DFT results

orthorhombic NiSi(001) covered by B2 HoRh(100) was studied in r²SCAN+rVV10, where its interface separation energy equals 4.14 J/m2, its shortest film–substrate distance equals 2.22 Å and its contact potential Vc equals -0.444 eV.
Within r²SCAN+rVV10, rhombohedral Y6WO12(11-20) covered by rock-salt NaI(100) is found to have an interface separation energy of 0.693 J/m2, a shortest film–substrate distance of 2.30 Å and an interface dipole barrier of 1.48 eV.